Computed values

LiNiVO4 (P4122) by a learned potential, on slabs that it relaxed and DFT didn't => Wulff-averaged surface energy from slabs optimized by a machine learning interatomic potential without DFT relaxation 1.20 J m⁻², area fraction of the dominant facet family in the Wulff shape (MLIP-relaxed slabs, no DFT relaxation) 23 %, flatness of the Wulff polyhedron based on surface slabs relaxed only with a machine-learned force field 1, elongation of the equilibrium crystal shape from slabs relaxed with a machine-learned potential rather than DFT 1.19, sphericity Ψ of the Wulff construction from slabs optimized with a machine-learned interatomic potential and not with DFT 0.96
Ga1 O6 Ta1 Zr1 (#150) by a learned potential, on slabs that it relaxed and DFT didn't => Wulff-averaged surface energy from slabs optimized by a machine learning interatomic potential without DFT relaxation 1.58 J m⁻², area fraction of the dominant facet family in the Wulff shape (MLIP-relaxed slabs, no DFT relaxation) 23 %, flatness of the Wulff polyhedron based on surface slabs relaxed only with a machine-learned force field 1, elongation of the equilibrium crystal shape from slabs relaxed with a machine-learned potential rather than DFT 1.08, sphericity Ψ of the Wulff construction from slabs optimized with a machine-learned interatomic potential and not with DFT 0.97
O4 Sr1 W1 (#36) by a learned potential, on slabs that it relaxed and DFT didn't => Wulff-averaged surface energy from slabs optimized by a machine learning interatomic potential without DFT relaxation 0.73 J m⁻², area fraction of the dominant facet family in the Wulff shape (MLIP-relaxed slabs, no DFT relaxation) 52 %, flatness of the Wulff polyhedron based on surface slabs relaxed only with a machine-learned force field 1.47, elongation of the equilibrium crystal shape from slabs relaxed with a machine-learned potential rather than DFT 1.69, sphericity Ψ of the Wulff construction from slabs optimized with a machine-learned interatomic potential and not with DFT 0.83
Gd2 Ge2 O7 (#92) by a learned potential, on slabs that it relaxed and DFT didn't => Wulff-averaged surface energy from slabs optimized by a machine learning interatomic potential without DFT relaxation 1.51 J m⁻², area fraction of the dominant facet family in the Wulff shape (MLIP-relaxed slabs, no DFT relaxation) 27 %, flatness of the Wulff polyhedron based on surface slabs relaxed only with a machine-learned force field 1.16, elongation of the equilibrium crystal shape from slabs relaxed with a machine-learned potential rather than DFT 1, sphericity Ψ of the Wulff construction from slabs optimized with a machine-learned interatomic potential and not with DFT 0.93
As5 Na1 Si4 (#11) by a learned potential, on slabs that it relaxed and DFT didn't => Wulff-averaged surface energy from slabs optimized by a machine learning interatomic potential without DFT relaxation 0.29 J m⁻², area fraction of the dominant facet family in the Wulff shape (MLIP-relaxed slabs, no DFT relaxation) 47 %, flatness of the Wulff polyhedron based on surface slabs relaxed only with a machine-learned force field 2.14, elongation of the equilibrium crystal shape from slabs relaxed with a machine-learned potential rather than DFT 2.48, sphericity Ψ of the Wulff construction from slabs optimized with a machine-learned interatomic potential and not with DFT 0.67
NaP (P212121) by a learned potential, on slabs that it relaxed and DFT didn't => Wulff-averaged surface energy from slabs optimized by a machine learning interatomic potential without DFT relaxation 0.48 J m⁻², area fraction of the dominant facet family in the Wulff shape (MLIP-relaxed slabs, no DFT relaxation) 39 %, flatness of the Wulff polyhedron based on surface slabs relaxed only with a machine-learned force field 1.03, elongation of the equilibrium crystal shape from slabs relaxed with a machine-learned potential rather than DFT 1.66, sphericity Ψ of the Wulff construction from slabs optimized with a machine-learned interatomic potential and not with DFT 0.90
Ag2 F4 Zn1 (#55) by a learned potential, on slabs that it relaxed and DFT didn't => Wulff-averaged surface energy from slabs optimized by a machine learning interatomic potential without DFT relaxation 0.47 J m⁻², area fraction of the dominant facet family in the Wulff shape (MLIP-relaxed slabs, no DFT relaxation) 35 %, flatness of the Wulff polyhedron based on surface slabs relaxed only with a machine-learned force field 1.2, elongation of the equilibrium crystal shape from slabs relaxed with a machine-learned potential rather than DFT 1.14, sphericity Ψ of the Wulff construction from slabs optimized with a machine-learned interatomic potential and not with DFT 0.92
Al8 Ce1 Pd4 (#139), face: (0 0 1) by a learned potential, on slabs that it relaxed and DFT didn't => Wulff-averaged surface energy from slabs optimized by a machine learning interatomic potential without DFT relaxation 1.71 J m⁻², area fraction of the dominant facet family in the Wulff shape (MLIP-relaxed slabs, no DFT relaxation) 23 %, flatness of the Wulff polyhedron based on surface slabs relaxed only with a machine-learned force field 1, elongation of the equilibrium crystal shape from slabs relaxed with a machine-learned potential rather than DFT 1, sphericity Ψ of the Wulff construction from slabs optimized with a machine-learned interatomic potential and not with DFT 0.98, {001} contribution to the surface area of the equilibrium crystal shape (ECS), from slabs optimized with an ML potential rather than DFT 1 %
Cl3 K1 Li2 Si2 Sr4 (#166) by a learned potential, on slabs that it relaxed and DFT didn't => Wulff-averaged surface energy from slabs optimized by a machine learning interatomic potential without DFT relaxation 0.51 J m⁻², area fraction of the dominant facet family in the Wulff shape (MLIP-relaxed slabs, no DFT relaxation) 35 %, flatness of the Wulff polyhedron based on surface slabs relaxed only with a machine-learned force field 1.58, elongation of the equilibrium crystal shape from slabs relaxed with a machine-learned potential rather than DFT 1, sphericity Ψ of the Wulff construction from slabs optimized with a machine-learned interatomic potential and not with DFT 0.90